Calculated properties

Formula, Case, Theory, Remark, ¹⁷O quadrupolar coupling constant C_Q [MHz]
amorphous InGaZnO4, "O atom (bonded to 3 In and 1 Zn at 2.02 to 2.34 Å), defect-free, quenched sample 8", LAK on r²SCAN geometries, such values missed their lab check; a learned potential made the glass, -1.82